Simulation summary

Task: estimate the DFT-HSE06 result for ScPd7As2 (I4/mmm).
Answer: density of states within about 0.2 eV of the Fermi level 0.324 states/eV per atom